{"compound": "Sr4Cu2MgTe2Se2F4", "space_group": "P-4m2, no. 115", "method": "HSE", "magnetic moment per atom [Bohr magnetons per atom]": 0.00}
{"compound": "NiAs-type NiBi", "space_group": "P63/mmc, no. 194", "method": "r²SCAN", "magnetic moment per atom [Bohr magnetons per atom]": 0.00}
{"compound": "Sc3V6C8", "space_group": "P31m, no. 157", "method": "r²SCAN", "magnetic moment per atom [Bohr magnetons per atom]": 0.00}
{"compound": "HfTa2Co2CuInSnGe", "space_group": "P3m1", "method": "r²SCAN", "magnetic moment per atom [Bohr magnetons per atom]": 0.00}